Simulation summary

compound, space group, system, method, remark, change in rigid work of separation per P atom relative to the pure crystal [eV], "critical stress σ_c for rigid cleavage, estimated at the r²SCAN peak-stress opening [GPa]", "relative change in peak traction compared with the pure crystal, estimated at the r2SCAN peak opening [%]"
germanium, Fd-3m, "cleavage fracture on a (111) plane decorated with P_Ge substitutional defects, 1.79 P per nm² or 1 per 4 primitive cells of the plane, neutral cell, cut between atomic planes 2.46 Å apart", PBEsol on rescaled r2SCAN geometries, not checked against measurements, -1.07, 14.2, -10.5